First-principles data

ScIn$_{2}$AlN$_{4}$ [R3m], (0001) biaxial strain, ε = -1%; PET-MAD-S 1.6+D3(BJ) (machine-learned potential); energy relative to the unstrained cell 3.542 meV/atom; mean in-plane stress, positive in tension -5.245 GPa